- Rh5IrB4 (C2/m): r2SCAN resistivity times mean free path along worst axis 13.4 ×10⁻¹⁶ Ω m²
- InP2S6 (R3): r2SCAN+rVV10 resistivity times mean free path along worst axis 184 ×10⁻¹⁶ Ω m², spin polarisation of current -77 %
- La2Pt4SbAs3 (P-4m2): r2SCAN resistivity times mean free path along worst axis 46.1 ×10⁻¹⁶ Ω m²
- Mg8Pd2In (C2/m): r2SCAN resistivity times mean free path along worst axis 17.7 ×10⁻¹⁶ Ω m²
- scandium tungsten ruthenium silicide Sc2WRu5Si2 (P4/mbm): r2SCAN resistivity times mean free path along worst axis 198 ×10⁻¹⁶ Ω m²
- Ca2Ag5Zn12 (R-3m): r2SCAN resistivity times mean free path along worst axis 17.1 ×10⁻¹⁶ Ω m²
- CrAu5 intermetallic (C2/m): r2SCAN resistivity times mean free path along worst axis 19.1 ×10⁻¹⁶ Ω m²
- iron selenide Fe3Se8 (R-3): r2SCAN resistivity times mean free path along worst axis 44.5 ×10⁻¹⁶ Ω m², spin polarisation of current 28 %
- Cr2SbS2 (P21/m): r2SCAN resistivity times mean free path along worst axis 128 ×10⁻¹⁶ Ω m²
- monoclinic Ta6S: r2SCAN resistivity times mean free path along worst axis 44.3 ×10⁻¹⁶ Ω m²
- Zr6MnSe2 (P-62m): r2SCAN resistivity times mean free path along worst axis 40.9 ×10⁻¹⁶ Ω m², spin polarisation of current 37 %
- hafnium titanium boride HfTiB3 (Cmcm): r2SCAN resistivity times mean free path along worst axis 24.3 ×10⁻¹⁶ Ω m²
- La3IrSn (Pnma): r2SCAN resistivity times mean free path along worst axis 116 ×10⁻¹⁶ Ω m²
- Tb3Al2 intermetallic (P42/mnm): r2SCAN resistivity times mean free path along worst axis 61.7 ×10⁻¹⁶ Ω m²
- Mg2Pd8Pt3 intermetallic (P-1): r2SCAN resistivity times mean free path along worst axis 17.1 ×10⁻¹⁶ Ω m²
- yttrium iron selenide Y6FeSe2 (P-62m): r2SCAN resistivity times mean free path along worst axis 79.0 ×10⁻¹⁶ Ω m², spin polarisation of current -20 %